Calculated properties

HSE06 gives Sc3S2 (R-3m) (+1.2% uniaxial strain along [0001]) a density of states within about 0.2 eV of the Fermi level of 0.571 states/eV per atom.
HSEsol gives Pt<sub>2</sub>As (Immm, orthorhombic) (lattice parameters set to Ni<sub>2</sub>As values) a density of states within about 0.2 eV of the Fermi level of 0.277 states/eV per atom and a mean Fermi velocity of 9.598 10⁵ m/s.
r²SCAN+rVV10 gives Cr<sub>2</sub>Mn (Cmcm, orthorhombic) ((010) in-plane biaxial strain of +1.6%, no out-of-plane cell relaxation) a density of states within about 0.2 eV of the Fermi level of 1.100 states/eV per atom, an energy relative to the unstrained cell of 11.43 meV/atom and a mean in-plane stress, positive in tension of 9.942 GPa.
MS0 gives epsilon1-copper germanide (+1.5% (001) biaxial strain) a density of states within about 0.2 eV of the Fermi level of 0.258 states/eV per atom.
SCAN+rVV10 predicts that MgRh<sub>5</sub> (R32, rhombohedral) has a density of states within about 0.2 eV of the Fermi level of 1.315 states/eV per atom.
r²SCAN+SOC predicts that Hf2ZrVN4 (Pmm2) (on the lattice of Hf2ZrTaN4) has a density of states within about 0.2 eV of the Fermi level of 0.462 states/eV per atom.
PBEsol predicts that MoCr<sub>8</sub> (I4/mmm, tetragonal) has a density of states within about 0.2 eV of the Fermi level of 0.687 states/eV per atom, a shear modulus (Hill average) of 128.0 GPa, a Young's modulus (Hill average) of 333.0 GPa, an elastic constant C11 of 514.2 GPa, an elastic constant C12 of 159.2 GPa and an elastic constant C13 of 161.2 GPa.
WC gives AgCu<sub>4</sub>Al<sub>3</sub> (P3m1, trigonal) a density of states within about 0.2 eV of the Fermi level of 0.312 states/eV per atom.
HSEsol predicts that Ti<sub>3</sub>Os (Immm, orthorhombic) has a density of states within about 0.2 eV of the Fermi level of 0.745 states/eV per atom and a mean Fermi velocity of 3.245 10⁵ m/s.
OFR2 gives TiVAl<sub>2</sub> (I4/mmm, tetragonal) a density of states within about 0.2 eV of the Fermi level of 0.651 states/eV per atom and a mean Fermi velocity of 3.507 10⁵ m/s.
HSE12s gives VSi (P2<sub>1</sub>3, cubic) a density of states within about 0.2 eV of the Fermi level of 0.304 states/eV per atom.
optB86b-vdW predicts that MgNi (R-3m, rhombohedral) has a density of states within about 0.2 eV of the Fermi level of 0.737 states/eV per atom.